Calculated properties

Task: estimate the LAK on r²SCAN geometries result for an H atom (neighbours In at 1.93 Å (which has 5 O), In at 1.96 Å (5 O); nearest O at 2.72 and 2.72 Å) at an O vacancy holding one H (charge +1; as H on metal; the missing O was bonded to 3 In; nearest metals In at 1.9 Å, In at 2.3 Å, In at 2.6 Å, Zn at 3.3 Å and Zn at 3.3 Å) in amorphous In-Zn oxide (In:Zn = 1:1) (remark: such values missed their lab check, which had only other elements; a learned potential made the glass; includes a lasting rearrangement of the glass).
Answer: ²H quadrupole coupling C_Q (eQV_zz/h) 0.062 MHz and EFG asymmetry parameter η 0.06